formula & space group & method & computed smallest valence-to-conduction band gap at the same k-point [eV] \\
\hline
tetragonal ordered Mg₀.₅Hg₀.₅S & P-4m2 & revPBE+D3(BJ) & 1.362 \\
β-yttrium disilicate & C2/m & LDA & 4.853 \\